{"formula": "β-Si3N4(0001) with 6.0 OH and 6.0 NH per nm², carrying the product of Ru(chd)(CO)3 → Ru(chd)(CO)2* + CO", "case": "reaction Ru(chd)(CO)2* + H2 → Ru(chd)(CO)2(H2) (which leaves the surface), in-plane cell area 1.50 nm², pressure of the gas 10 Pa", "xc": "transition-state theory on rev-vdW-DF2//r2SCAN+rVV10", "remark": "not checked against measurements; the reference surface relaxed to a lower form; the slab has a lower form", "common logarithm of the net per-site reaction rate in s⁻¹ at 150 °C, competition from other reactions ignored": -0.6, "common logarithm of the net per-site reaction rate in s⁻¹ at 250 °C, competition from other reactions ignored": 0.3, "common logarithm of the net per-site reaction rate in s⁻¹ at 350 °C, competition from other reactions ignored": 1.0, "common logarithm of the net per-site reaction rate in s⁻¹ at 450 °C, competition from other reactions ignored": 1.5}
{"formula": "bare Ru(0001)", "case": "H2 adsorbed on a full inhibitor layer of 1-hexyne (bound by BuCCH → C6H9* + ½ H2; 6.3 per nm²), 1.57 nm² cell, gas at 10 Pa", "xc": "transition-state theory on optB88-vdW//r2SCAN+rVV10", "remark": "r2SCAN+rVV10 missed its lab check on layers' densities and losses", "log10 of the equilibrium fractional coverage by the intact molecule at 250 °C, ignoring reactions": -6.6}
{"formula": "bare cubic TaN(100), distorted", "case": "reaction aniline → NHPh* + H* (by N-H scission, on the surface's metal atoms), supercell area of 1.54 nm²", "xc": "RPBE//r2SCAN+rVV10", "remark": "r2SCAN+rVV10 missed its lab check on barriers; a structure isn't fully relaxed; its electronic state is in doubt; the ideal slab's distortion is peculiar to this cell", "activation barrier relative to the adsorbed state [eV]": 1.04, "transition-state energy referenced to the reactants at infinite separation [eV]": 0.78}
{"formula": "amorphous HfO₂ surface bearing 6.7 OH groups per nm²", "case": "reaction O-H* + Hf(NMe2)4 → O-Hf(NMe2)3* + HNMe2 (Hf(NMe2)4 = tetrakis(dimethylamido)hafnium) at a full inhibitor layer of bis(dimethylamino)dimethylsilane (bound by SiMe2(NMe2)2 + H* → SiC4H12N* + C2H7N; 1.7 per nm²), in-plane cell area 1.19 nm², pressure of the gas 10 Pa", "xc": "transition-state theory on HSE06-D3(BJ)//r2SCAN+rVV10", "remark": "not checked against measurements; from a constrained structure, not a true saddle; includes a rearrangement of the surface; one patch of a glass that a learned potential made; the top may be a constrained point on the way into the layer; with estimated vibrations", "common logarithm of the net per-site reaction rate in s⁻¹ at 150 °C, competition from other reactions ignored": -8.0, "common logarithm of the net per-site reaction rate in s⁻¹ at 250 °C, competition from other reactions ignored": -7.8, "common logarithm of the net per-site reaction rate in s⁻¹ at 350 °C, competition from other reactions ignored": -7.6}
{"formula": "clean (110) facet of W", "case": "reaction AlMe2(OiPr) → AlC4H10O* + CH3* (AlMe2(OiPr) = isopropoxodimethylaluminium) at a full inhibitor layer of butanethiol (bound by BuSH → C4H9S* + ½ H2; 6.1 per nm²), in-plane cell area 1.48 nm², pressure of the gas 10 Pa", "xc": "transition-state theory on rev-vdW-DF2//r2SCAN+rVV10", "remark": "not checked against measurements; from a constrained structure, not a true saddle; the final products' energy is unknown; the inhibitors move aside, over an unknown barrier; the top may be a constrained point on the way into the layer; with estimated vibrations", "common logarithm of the net per-site reaction rate in s⁻¹ at 150 °C, competition from other reactions ignored": -42.7, "common logarithm of the net per-site reaction rate in s⁻¹ at 250 °C, competition from other reactions ignored": -35.1, "common logarithm of the net per-site reaction rate in s⁻¹ at 350 °C, competition from other reactions ignored": -29.9}
{"formula": "O-terminated TiN(111) with 1 ML O on the sites of the next N layer and H on 1/3 of the O atoms", "case": "reaction O-H* + Ru(EtCp)2 → O-Ru(EtCp)* + EtCpH (Ru(EtCp)2 = bis(ethylcyclopentadienyl)ruthenium) at a full inhibitor layer of 3-hexyne (bound by hexyne + H* → C6H11*; 3.1 per nm²), in-plane cell area 1.62 nm², pressure of the gas 10 Pa", "xc": "transition-state theory on rev-vdW-DF2//r2SCAN+rVV10", "remark": "not checked against measurements; from a constrained structure, not a true saddle; with estimated vibrations", "Arrhenius activation energy of the surface reaction starting from the adsorbed state at 250 °C [eV]": 5.39, "common logarithm of the forward reaction rate coefficient (per second, from the adsorbed state) at 250 °C": -38.4, "log10 of the reactive sticking probability at 250 °C": -52.2}
{"formula": "bare Cu(111)", "case": "reaction C6H5S* + H2O → PhSH + OH* at a full inhibitor layer of benzenethiol (bound by PhSH → C6H5S* + ½ H2; 5.4 per nm²), 1.48 nm² cell", "xc": "r2SCAN+rVV10", "remark": "this method missed its lab check on layers' densities and losses; includes a rearrangement of the surface", "activation barrier relative to the adsorbed state [eV]": 0.74}
{"formula": "methyl-functionalized amorphous SiO₂ (model of SiOCH) with 2.8 Si-CH₃/nm² and 1.4 OH/nm²", "case": "reaction O-[C3H9Si]* + Ir(MeCp)(chd) → O-Ir(chd)* + [C3H9Si]MeCp (Ir(MeCp)(chd) = (1,3-cyclohexadiene)(methylcyclopentadienyl)iridium) at a full inhibitor layer of (dimethylamino)trimethylsilane (bound by SiMe3(NMe2) + H* → SiC3H9* + C2H7N; 0.7 per nm²), supercell area of 1.45 nm²", "xc": "rev-vdW-DF2//r2SCAN+rVV10", "remark": "not checked against measurements; one patch of a glass that a learned potential made; the slab may have a lower form", "reaction energy from the separated reactants to the adsorbed products [eV]": 2.40, "reaction energy between isolated reactants and isolated products [eV]": 2.47}
{"formula": "wurtzite CoO(0001) with 5.7 bridging OH per nm² (a model of native cobalt oxide)", "case": "reaction EtOH → OEt* + H* (by O-H scission; EtOH = ethanol), in-plane cell area 1.40 nm², pressure of the gas 10 Pa", "xc": "transition-state theory on optB88-vdW//r2SCAN+rVV10", "remark": "r2SCAN+rVV10 missed its lab check on sticking probabilities; includes a rearrangement of the surface; no saddle was found; the product can fall back, so it assumes a further step that takes 1 s; this method nearly closes the oxide's gap", "common logarithm of the net per-site reaction rate in s⁻¹ at 150 °C, competition from other reactions ignored": 2.4, "common logarithm of the net per-site reaction rate in s⁻¹ at 250 °C, competition from other reactions ignored": -0.6, "common logarithm of the net per-site reaction rate in s⁻¹ at 350 °C, competition from other reactions ignored": -2.6, "common logarithm of the net per-site reaction rate in s⁻¹ at 450 °C, competition from other reactions ignored": -4.1}
{"formula": "amorphous Al₂O₃ surface bearing 7.2 OH groups per nm²", "case": "(cyclopentadienyl)indium adsorbed on a full inhibitor layer of (dimethylamino)trimethylsilane (bound by SiMe3(NMe2) + H* → SiC3H9* + C2H7N; 2.7 per nm²), less one molecule per cell,, supercell area of 1.11 nm²", "xc": "r2SCAN+rVV10", "remark": "not checked against measurements; one patch of a glass that a learned potential made; the slab has a lower form", "E_ads of the molecule (negative = bound) [eV]": -0.87}
{"formula": "(110)-oriented Mo with a (2×1) superstructure of O in threefold hollows (one O per two surface Mo atoms)", "case": "MoO2Cl2 adsorbed, in-plane cell area 1.12 nm², pressure of the gas 10 Pa", "xc": "transition-state theory on r2SCAN+rVV10", "remark": "not checked against measurements; a bond of the adsorbed molecule is much longer than in the gas", "log10 of the equilibrium fractional coverage by the intact molecule at 250 °C, ignoring reactions": 0.0}
{"formula": "amorphous WO3 with 4.1 OH per nm² (a model of tungsten's native oxide), carrying the product of O-H* + Ru(acac)3 → O-Ru(acac)2* + Hacac", "case": "reaction Ru(acac)2* + H2 → RuH(acac)* + Hacac, supercell area of 1.46 nm²", "xc": "r2SCAN+rVV10", "remark": "not checked against measurements; an approximate top, which may be no true saddle; an unconfirmed saddle; one patch of a glass that a learned potential made; the precursor's own reaction is doubtful", "activation barrier relative to the adsorbed state [eV]": 1.44, "transition-state energy referenced to the reactants at infinite separation [eV]": 1.34}